According to rev-vdW-DF2, Ti(OiPr)4 adsorbed on bare Pd(111) (intact molecule, surface coverage 0.61 nm^-2) has a length of the shortest adsorbate-to-surface O-Pd bond of 2.27 angstrom.